First-principles data

| Crystal | Space group | System | Theory | Result |
|---|---|---|---|---|
| cubic Ru2AlSi | #225 | +1% axial strain in the [110] direction | HSE06 | mean atomic volume 13 Å³ per atom |
| orthorhombic VRh2Pt | #40 | - | PBEsol | electron-phonon resistivity at 300 K 28 μΩ·cm |
| tetragonal Ti2Ru3RhAl2 | #123 | - | PBEsol | C33 413.2 GPa; C44 94.30 GPa; Poisson's ratio (Voigt–Reuss–Hill average) 0.282; polycrystalline longitudinal sound velocity 6.688 km/s; transverse acoustic velocity v_T in polycrystalline form 3.683 km/s; θ_D from the mean sound velocity 511.2 K |
| hexagonal MgTi4InN2 | #187 | - | PET-MAD-S 1.6 (machine-learned potential) | G_Hill 75.27 GPa; E_Hill 185.4 GPa; C11 223.9 GPa; C12 49.75 GPa; C13 68.08 GPa; C33 216.4 GPa |